crystal  functional  remark  interlayer binding energy [meV/Å^2]  separation between the two sheets [Å]  interface dipole energy [eV]
HfNBr/MoS<sub>2</sub> vdW heterojunction  r²SCAN+rVV10  -  15.77  3.478  -0.086
ZrSe2 on Mo0.5W0.5Te2  r²SCAN+rVV10  unreliable, as it has next to no gap  15.78  3.618  0.213
Bi2Te2Se on GaTe  r²SCAN+rVV10  -  12.83  3.748  0.071
Mo0.75W0.25Se2 on ZrSSe  r²SCAN+rVV10  -  15.70  3.474  -0.095